With r2SCAN+D3(BJ), we obtain for tetragonal xenon difluoride (I4/mmm) a volume of 20.9 Å³ per atom. With PET-OMat-S (machine-learned potential), we obtain for monoclinic Cd1 Hg4 S2 Se4 Zn1 (Cm) a volume of 28.0 Å³ per atom. Calculations on orthorhombic ordered PbAs0.5P0.5 (Amm2) with PET-MAD-S 1.6 (machine-learned potential) yield a volume of 26.4 Å³ per atom. Calculations on orthorhombic Mg1 N5 Zr4 (Immm) (+3% biaxial strain in the (001) plane) with r2SCAN+SOC yield a volume of 12.3 Å³ per atom. Calculations on tetragonal As1 Cu1 O1 Pd1 (P4/nmm) with PET-OMAD-S (machine-learned potential) yield a volume of 16.3 Å³ per atom. Calculations on famatinite-type In3GaAs4 (I-42m) (-1.5% uniaxial strain along [001]) with DFT (r2SCAN) yield a volume of 26.8 Å³ per atom. Calculations on rhombohedral Cu1 Gd1 S1 Te1 (R-3m) (-0.5% uniaxial strain along [0001]) with DFT-PBEsol yield a volume of 23.0 Å³ per atom. Calculations on hexagonal scandium bromide (P63/m) with DFT-PBEsol yield a volume of 32.7 Å³ per atom. Calculations on hexagonal C1 Na1 O5 Pu1 (P63/mmc) (+3.6% biaxial strain in the (11-20) plane) with DFT (r2SCAN) yield a volume of 13.5 Å³ per atom. With DFT (r2SCAN), we obtain for CuInSn6 (R-3) (-3.6% uniaxial strain along [1-100]) (remark: doubtful) a volume of 26.2 Å³ per atom. Calculations on Sn3Ge3C2 (R3m) with DFT (r2SCAN) yield a volume of 19.5 Å³ per atom. With DFT-PBEsol, we obtain for orthorhombic O8 V3 W1 (Immm) a volume of 10.1 Å³ per atom. Calculations on triclinic Cd1 Cl1 I1 (P-1) with r2SCAN+D3(BJ) yield a volume of 30.5 Å³ per atom. With PET-MAD-S 1.6 (machine-learned potential), we obtain for tetragonal Pt3 Re1 Si4 Y2 (P-4m2) (+3% biaxial strain in the (001) plane) a volume of 17.5 Å³ per atom. With DFT (r2SCAN), we obtain for orthorhombic O2 Sb2 Se1 (Immm) (at 1.5 GPa) a volume of 20.4 Å³ per atom. With DFT (r2SCAN), we obtain for V4W4Sn (Imm2) (at 8 GPa) a volume of 14.8 Å³ per atom.